First-principles data

| Compound | Symmetry | System | Functional | Longitudinal modulus M passed to AMSET [GPa] |
|---|---|---|---|---|
| monoclinic SbS2 | C2/m, #12 | - | strained cells' stresses (r²SCAN+rVV10) | 54 |
| rhombohedral InSbSi2Te6 | R3, #146 | temperature: 600, bands: hse06, carriers: holes, doping: 19 | strained cells' stresses (r²SCAN+rVV10) | 45 |
| orthorhombic Sn3TeSe2 | Pnma, #62 | temperature: 600, bands: hse06, carriers: electrons, doping: 19 | strained cells' stresses (r²SCAN+rVV10) | 50 |
| cubic ZrAuIn | F-43m, #216 | temperature: 900, bands: hse06, carriers: holes, doping: 19 | strained cells' stresses (r²SCAN) | 193 |
| BiScGe2Te6 | R3 | temperature: 600, bands: hse06, carriers: electrons, doping: 19 | strained cells' stresses (r²SCAN+rVV10) | 46 |
| orthorhombic GeSbSe | Pnna, #52 | temperature: 600, bands: hse06, carriers: electrons, doping: 19 | strained cells' stresses (r²SCAN+rVV10) | 40 |
| orthorhombic ScSbTe3 | Pnma, #62 | - | strained cells' stresses (r²SCAN+rVV10) | 47 |
| OsMo2Te4 | P-1 | temperature: 600, bands: hse06, carriers: electrons, doping: 19 | strained cells' stresses (r²SCAN+rVV10) | 86 |